Computed values

Compound & Symmetry & Functional & Result \\
\hline
Ti2Ir3Al & Cmmm, no. 65 & DFT (r2SCAN) & ε2 at 3 eV excluding the intraband (Drude) term 23; ε2 at 5 eV excluding the intraband (Drude) term 14 \\
BaAgTaSe4 & P21/m, no. 11 & r²SCAN+rVV10 & E above hull 59 meV per atom; cohesive energy 4.61 eV/atom; volumetric mass density 6.13 g/cm3; E_form (SOC) -1.102 eV/atom \\